Simulation summary

Compound & Symmetry & Case & Method & Remark & DOS near EF (about ±0.2 eV) [states/eV per atom] \\
\hline
WGeSi & I4mm & (110) surface, 11.5 Å film & rev-vdW-DF2 & - & 0.622 \\
(100)-oriented tetragonal tungsten silicide surface & I4/mmm & 8.1 Å thin film & WC & - & 0.574 \\
RuRhO4 & P21/c & (001) surface, 10.3 Å film & DFT (PBE) & - & 0.497 \\
(100)-oriented tetragonal CeCoFeGe2 surface & I-4m2 & 8.0 Å thin film & DFT (PBEsol) & doubtful & 1.161 \\
(0001)-oriented hcp elemental magnesium surface & - & 7.7 Å thin film & DFT (PBE) & doubtful: the k-mesh, or the interpolation on it, may be too coarse & 0.423 \\
(001)-oriented tetragonal AgAsFe surface & P4/nmm & 6.0 Å thin film & DFT (r2SCAN) & doubtful & 0.486 \\
Ta2W3Mo & Cmm2 & (010) surface, 9.1 Å film & DFT (PBEsol) & - & 0.737 \\
orthorhombic ordered PtGe0.5Si0.5 & Pmn2_1 & - & DFT (PBEsol) & - & 0.243 \\
ZrGe & P63/mmc & (10-10) surface, 9.9 Å film & DFT (PBEsol) & doubtful & 0.294 \\
Ta3MoCo2 & Fmm2 & (110) surface, 8.5 Å film & vdW-DF-cx & - & 1.054 \\
(100)-oriented orthorhombic ordered W0.5Mo0.5 surface & Cmmm & 9.4 Å thin film & DFT (PBEsol) & - & 1.004 \\
tetragonal InN2Y & P4/mmm & - & PW91 & doubtful & 0.021 \\
(10-10)-oriented trigonal Al3Cu2 surface & P-3m1 & 14.4 Å thin film & DFT (PBEsol) & - & 0.322 \\
(100)-oriented orthorhombic ordered NiGe0.5Si0.5 surface & Pmn2_1 & 10.1 Å thin film & DFT-LDA & - & 0.381 \\
L11 CuNi & - & - & DFT (PBEsol) & doubtful & 0.922 \\
(11-20)-oriented hexagonal tungsten monophosphide surface & P-6m2 & 11.2 Å thin film & DFT (PBEsol) & - & 0.549 \\